Formula, Symmetry, Method, Result
Sr5Si2N6, C2/c, r2SCAN meta-GGA, nearest neighbours (Si–N) 1.73 Å; nearest neighbours (Sr–N) 2.48 Å
Ac3FeO6, Cmc2_1, r²SCAN+U, energy above hull 21 meV/atom; density 7.91 g/cm³; formation energy with spin-orbit coupling -3.245 eV/atom
Pb2GeS4, P2_1/c, r²SCAN shifted to the HSE06 gap with spin–orbit coupling, refractive index at 589 nm (along b) 3.01; refractive index at 589 nm (at 9° from a) 3.08; refractive index at 589 nm (nearly perpendicular to the ab plane) 3.25
Cu2MnGeTe2S2, C2, HSE06 hybrid DFT, computed band gap 1.29 eV
Ba3MgRuIrO9, P-3m1, HSE06 hybrid DFT, computed least direct gap 1.33 eV
BaPt2Ga3, Cmcm, r2SCAN meta-GGA, nearest neighbours (Pt–Ga) 2.54 Å; nearest neighbours (Ga–Ga) 2.60 Å; nearest neighbours (Ba–Ga) 3.43 Å
Cs3RbMo2O8, P-3m1, HSE06 hybrid DFT, computed band gap 6.10 eV
YMnCo4, F-43m, r2SCAN meta-GGA, magnetic moment 1.68 μB per atom